DFT results

Formula, Space group, Method, "Wigner coherence term as a fraction of the total lattice thermal conductivity at 300 K (r2SCAN, Boltzmann transport) [%]", r²SCAN-calculated mean κph at 300 K [W/m·K], κL anisotropy (max/min) at 300 K from the r²SCAN phonon BTE, Smallest principal value of the lattice thermal conductivity tensor at 300 K from the Boltzmann transport equation with r²SCAN [W/m·K], Average relative linewidth ⟨Γ/ω⟩ at 300 K from the r2SCAN phonon Boltzmann equation [%]
Cu3Ga3SiSe8, P-4, Boltzmann equation in r2SCAN, 2, 6, 1.13, 5.72, 1.6